formula & case & theory & remark & result \\
\hline
HfO$_{2}$ in the polar orthorhombic Pca2_1 phase & (011) film, biaxial in-plane strain of +2% & DFT-LDA & not checked against measurements & a lattice parameter 5.286 angstrom; lattice parameter b 4.981 angstrom; c lattice parameter 5.013 angstrom \\
clean (010)-oriented β-Ga$_{2}$O$_{3}$ slab & ligand transfer O* + SiF4 → O-SiF3* + F*, which hands F to a top Ga atom (originally bonded to 3 O), A = 1.37 nm² per surface cell & RPBE//r2SCAN+rVV10 & not checked against measurements; a higher saddle may lie on the way; the saddle covers only a later part of the step; the saddle covers only part of the step; the surface is metastable, as it has a lower form & activation energy of the reverse reaction 0.42 eV \\
(Mg, Zr)-codoped w-AlN with Mg on 16.7% and Zr on 16.7% of cation sites & single-domain (0001) epitaxial film, 0% biaxial strain, alloy modeled by one Al$_{32}$Mg$_{8}$Zr$_{8}$N$_{48}$ SQS & r2SCAN+rVV10 & this method missed its lab check & piezoelectric charge constant d$_{33}$,f of a clamped film, perpendicular to the film plane 10.17 pm/V \\
4H-SiC & oxygen-on-carbon substitution (OC), 4H, hexagonal carbon site, +2 charge state, defect density 1e20 cm⁻³, electron-phonon scattering neglected & HSE06 (partly with r2SCAN force constants) + T-matrix and Boltzmann transport & the same calculation in r2SCAN missed its lab check on dopants that give free carriers & avg. phonon-defect scattering rate (ΔM only, f = 2 THz) 0.0014 ns⁻¹; avg. phonon-defect scattering rate (ΔM only, f = 3 THz) 0.0073 ns⁻¹; avg. phonon-defect scattering rate (ΔM only, f = 4 THz) 0.024 ns⁻¹; avg. phonon-defect scattering rate (ΔM only, f = 6 THz) 0.13 ns⁻¹; avg. phonon-defect scattering rate (ΔM only, f = 8 THz) 0.72 ns⁻¹; avg. phonon-defect scattering rate (ΔM only, f = 12 THz) 0.85 ns⁻¹ \\
amorphous indium gallium zinc oxide with an atomic ratio of In:Ga:Zn = 5:1:6 & In atom (neighbours O at 2.09, 2.10, 2.15, 2.17 and 2.27 Å; H at 2.13 Å; nearest metal Ga at 3.02 Å; 2.13 Å from the defect) at interstitial H (charge -1; as H on metal; nearest metals In at 2.1 Å, In at 2.2 Å, In at 2.2 Å, In at 2.9 Å and Zn at 2.9 Å) & LAK on r2SCAN geometries & such values missed their lab check, which had only other elements; a learned potential made the glass; usually not the lowest form at this charge & nuclear quadrupole interaction constant C_Q(¹¹⁵In) -190 MHz; asymmetry parameter η of the electric field gradient tensor 0.57 \\
H_i in amorphous InGaZnO$_{4}$ & arithmetic mean of 8 sites, each with 1 Ga and 2 Zn adjacent to the hydroxyl group's O atom & HSE & a learned potential made the glass; not checked against measurements & E$_{m}$,min for one proton hop to another O, q = +1 0.82 eV \\
migration of the F atom deeper into CoSi$_{2}$ at its Si-terminated (111) surface & F coverage 4.0 nm⁻² (2 per cell), least strongly bound atom, lowest-energy subsurface site at depth ≤ 2.58 Å → lowest-energy site at depth 2.58–5.16 Å, others stay on the surface & rev-vdW-DF2 & not checked against measurements; the thin clean slab is slightly more stable with its upper planes slid; metastable, as a structure with a displaced host atom lies lower; a whole plane shifted sideways, so it may depend on the slab's size; a lower minimum on the outer side makes the barrier from there higher; the saddle leads to a state with a displaced host atom & overall activation energy (no ZPE) 0.61 eV; ΔE$_{ZPE}$ (transition state minus initial state) -0.01 eV; pre-exp. factor (300 °C) 3.9e+12 s⁻¹ \\
gaseous RhF4 & name: rhodium tetrafluoride & PBE0-D3(BJ)//ωB97X-D3(BJ) & - & electronic energy difference E(doublet) − E(quartet) 0.73 eV \\
gaseous IrCp(CO)(NMe3)⁻ & doublet, in loosely held pieces, anion of: carbonyl(cyclopentadienyl)(trimethylamine)iridium & ωB97X-D3(BJ) & - & ZPVE 5.779 eV \\
dehydrated a-SiO$_{2}$ surface carrying free OH groups (1.4 per nm²) alongside strained, exposed Si atoms & F atom (bonded to Si of the surface) of reacted BF3 (split into BF2 (on O) and F (on Si)), θ = 0.69 nm⁻² & HSE06 ΔSCF on r2SCAN+rVV10 geometries & its lab check passed, but had no case like this; one small patch, and a learned potential made the glass; the surface is metastable, as it has a lower form; other products may be lower & F 1s XPS binding energy referred to the vacuum level of the surface before adsorption and calibrated to a single measured peak 692.70 eV \\
the aqueous reaction Si(OH)3(CH3) + HF → CH4 + SiF(OH)3 & undissociated molecules at 1 mol/L in pure water, no explicit solvent & r2SCAN-D4/SMD//B3LYP-D4 & checked against only a few measurements; the continuum hydrates HF too weakly & reaction free energy at 25 °C -139.9 kJ/mol \\
α-Al$_{2}$O$_{3}$ & gallium-on-aluminum substitution (GaAl), charge +1, spin 1/2, about C1 symmetry, nucleus: Ga with 5 O at 1.83 to 2.04 Å, part of the defect, 2.4 Å from the atom with the most spin & HSE & - & ⁶⁹Ga nuclear quadrupole coupling eQV_zz/h 24.0 MHz; η$_{Q}$ 0.17; local spin population from Voronoi analysis 0.000 electrons; s contribution to the site's PAW-sphere spin magnetisation -0.003 electrons; p contribution to the site's PAW-sphere spin magnetisation -0.004 electrons; atomic d spin population ρ$_{d}$ (PAW sphere) 0.006 electrons \\